NS3F [Pc]
functional: r2SCAN+D3(BJ)
electron band mass: 1.21 m_e